1. supported Co_2 cluster on bare m-ZrO2(-111), lowest-energy isomer identified, without surface reaction: GGA-PBEsol (remark: the same calculation in r2SCAN+rVV10 missed its lab check; rests on an intact structure that is metastable against reacting with the surface) E_b = [n E_adatom/slab − E_cluster/slab − (n − 1) E_slab]/n 1.03 eV, E_(N−1) + E_1 − E_N (adsorbed clusters and isolated adatom) 2.06 eV
2. an O vacancy near the interface of orthorhombic Hf0.5Zr0.5O2(100) on amorphous Al2O3, 5.9 Å into the orthorhombic Hf0.5Zr0.5O2 from interface 1, total charge +1, reaction: H in the O vacancy → the vacancy + H on a nearby anion: r2SCAN + harmonic transition-state theory (remark: one path at one site in one model; only H's modes are counted, with one too many at the saddle; no tunnelling; not checked against measurements) k_H/k_D for the forward reaction at 125 °C 0.6, k_H/k_D for the forward reaction at 400 °C 0.8
3. interstitial O in amorphous In-Ga-Zn oxide (In:Ga:Zn = 2:1:2), at a site where it rests at charge 0 as a peroxide ion, with O bonded to Ga at 1.97 Å, In at 2.24 Å, and O bonded to Zn at 1.98 Å, Zn at 2.00 Å, Zn at 2.43 Å, Fermi level at the conduction band minimum, against ½O2: HSE06 hybrid DFT (remark: a learned potential made the glass; not checked against measurements, and a related check on crystals missed; a single hole may be bound too weakly; one site in one model; includes a lasting rearrangement of the glass) ΔE_f (charge -1) 0.41 eV
4. a-SiO2 (4.1 OH/nm²), band of the Si-O stretch of O bonded to Hf and Si (mixed with the bend of OH bonded to Si; motion of the slab's own bonds; the lower in wavenumber of 2 such; 2 modes per cell) at the reacting site after the step O-H* + O-Hf(NEtMe)3* → (O)2Hf(NEtMe)2* + HNEtMe (earlier: Hf(NEtMe)4 binds at O-H and loses NEtMe as HNEtMe), cell area 1.5 nm²: r2SCAN+rVV10 (remark: such values missed their lab check in r2SCAN+rVV10; one small patch, and a learned potential made the glass; the product may have lower forms) lower end of the band's harmonic frequency range 960 cm-1, position of the band's highest-lying mode in the harmonic approximation 974 cm-1